First-principles data

We ran DFT-r2SCAN on CuAu2Zn3 (space group P4/mmm) and found that its theoretical density is 12.40 g/cc, its formation energy with respect to competing phases is 12 meV per atom, its cohesive energy of the solid is 2.69 eV/atom and its electronic DOS g(EF) is 0.23 per eV per atom. When Ba2AuInO4 (space group P4/mmm) is calculated with DFT-r2SCAN, the theoretical density is 7.31 g/cc, the formation energy with respect to competing phases is -9 meV per atom and the cohesive energy of the solid is 4.74 eV/atom. When Zn6As2Se3 (space group I-4m2) is calculated with r2SCAN+rVV10, the theoretical density is 5.55 g/cc, the formation energy with respect to competing phases is 25 meV per atom and the cohesive energy of the solid is 2.73 eV/atom. When CuZnVO4 (space group R3) is calculated with r2SCAN+U, the theoretical density is 4.31 g/cc and the formation energy with respect to competing phases is 21 meV per atom. We ran r2SCAN+U on Cu2CdO4 (space group I41/amd) and found that its theoretical density is 5.90 g/cc and its formation energy with respect to competing phases is 71 meV per atom. We ran DFT-r2SCAN on LaMg5Sb9Se9S11 (space group Cm) and found that its theoretical density is 4.06 g/cc, its formation energy with respect to competing phases is 50 meV per atom and its cohesive energy of the solid is 3.39 eV/atom. We ran DFT-r2SCAN on Li3CuS8 (space group P21212) and found that its theoretical density is 2.75 g/cc, its formation energy with respect to competing phases is 67 meV per atom, its cohesive energy of the solid is 3.22 eV/atom and its electronic DOS g(EF) is 0.37 per eV per atom. We ran DFT-r2SCAN on SrWSiN4 (space group Pca21) and found that its theoretical density is 5.22 g/cc, its formation energy with respect to competing phases is 9 meV per atom and its cohesive energy of the solid is 5.88 eV/atom. We ran DFT-r2SCAN on AlTi6N4 (space group P63/mmc) and found that its theoretical density is 4.85 g/cc, its cohesive energy of the solid is 6.21 eV/atom and its electronic DOS g(EF) is 0.378 per eV per atom. We ran optB86b-vdW on KAuBiBr (space group P-3m1) and found that its theoretical density is 5.23 g/cc, its formation energy with respect to competing phases is 374 meV per atom and its electronic DOS g(EF) is 0.01 per eV per atom. When MnAl2CrN4 (space group I-4) is calculated with DFT-r2SCAN, the theoretical density is 4.11 g/cc, the formation energy with respect to competing phases is 182 meV per atom and the cohesive energy of the solid is 5.13 eV/atom. We ran DFT-r2SCAN on In2TaSe2 (space group R3m) and found that its theoretical density is 7.73 g/cc, its formation energy with respect to competing phases is 8 meV per atom, its cohesive energy of the solid is 4.15 eV/atom and its electronic DOS g(EF) is 0.32 per eV per atom. When Li2ZrWN4 (space group Pc) is calculated with DFT-r2SCAN, the theoretical density is 5.83 g/cc, the formation energy with respect to competing phases is 3 meV per atom and the cohesive energy of the solid is 5.62 eV/atom. When RbRhS2 (space group R-3m) is calculated with r2SCAN+rVV10, the theoretical density is 5.05 g/cc, the formation energy with respect to competing phases is -50 meV per atom and the cohesive energy of the solid is 4.13 eV/atom. We ran DFT (LDA) on YNiGa2 (space group Cmcm) and found that its theoretical density is 7.38 g/cc, its formation energy with respect to competing phases is -18 meV per atom and its electronic DOS g(EF) is 0.41 per eV per atom. We ran DFT-r2SCAN on Mg2NiGa (space group P63/mmc) and found that its theoretical density is 4.45 g/cc, its formation energy with respect to competing phases is 30 meV per atom, its cohesive energy of the solid is 2.99 eV/atom and its electronic DOS g(EF) is 0.30 per eV per atom.